Simulation summary

According to r2SCAN+rVV10, tricarbonyl(2,3-dimethylbutadiene)ruthenium adsorbed on clean distorted cubic-phase TaN(100) (surface cell area 1.54 nm²) (remark: not checked against measurements; a structure isn't fully relaxed; includes a rearrangement of the surface; its electronic state is in doubt; the adsorbed molecule has a nearly broken bond; the ideal slab's distortion is peculiar to this cell) has a ΔE_ads for the molecularly adsorbed state (negative = stable) of -3.55 eV.

According to optB88-vdW//r2SCAN+rVV10, the reaction O-H* + CCTBA → O-Co2(CO)6(C6H10·H)* (CCTBA = dicobalt hexacarbonyl tert-butylacetylene) at a full inhibitor layer of (dimethylamino)trimethylsilane (bound by SiMe3(NMe2) + H* → SiC3H9* + C2H7N; 2.8 per nm²), less one molecule per cell, on amorphous SiO2 with 4.1 OH per nm² (1.45 nm² cell) (remark: not checked against measurements; one patch of a glass that a learned potential made; the slab has a lower form) has a ΔE_rxn (separated reactants → adsorbed products) of 0.74 eV.

At the r2SCAN+rVV10 level, the reaction [C6H5N]H* + Hf(NMe2)4 → [C6H5N]Hf(NMe2)3* + HNMe2 (Hf(NMe2)4 = tetrakis(dimethylamido)hafnium) at a full inhibitor layer of aniline (bound by aniline → C6H6N* + ½ H2; 3.9 per nm²), less one molecule per cell, on (110) face of molybdenum with a half monolayer of atomic oxygen adsorbed in threefold hollow positions (2×1 periodicity) (surface cell area 1.82 nm²) (remark: not checked against measurements) shows a ΔE_rxn (separated reactants → adsorbed products) of 0.52 eV and a ΔE_rxn (separated reactants → separated products) of 0.85 eV.

According to transition-state theory on optB88-vdW//r2SCAN+rVV10, the reaction Si(OH)(OtBu)3 → Si(OH)(OtBu)2* + OtBu* (Si(OH)(OtBu)3 = tris(tert-butoxy)(hydroxy)silane) at a full inhibitor layer of (dimethylamino)trimethylsilane (bound by SiMe3(NMe2) → SiC5H14N* + ½ H2; 2.0 per nm²), less one molecule per cell, on clean W(110) surface (supercell area 1.48 nm², p_gas = 10 Pa) (remark: not checked against measurements; an unconfirmed saddle; the product can fall back, so it assumes a further step that takes 1 s; with estimated vibrations) has a log10 of the net rate per site in s⁻¹ at 150 °C, for this reaction in the absence of competing ones of -16.6, a log10 of the net rate per site in s⁻¹ at 250 °C, for this reaction in the absence of competing ones of -13.9 and a log10 of the net rate per site in s⁻¹ at 350 °C, for this reaction in the absence of competing ones of -14.2.